First-principles data

r²SCAN gives Ca3Cd2O5 (space group C2/m, monoclinic) a heat of formation of -2.45 eV per atom.